Computed values

compound, symmetry, theory, result
BaSrHfZrO6, P4/nmm, r²SCAN, calculated E_gap 3.98 eV
In3Sn, Cmmm, PBE, N(E) within ~0.2 eV of EF 0.464 states/eV per atom; average Fermi velocity 9.683 10⁵ m/s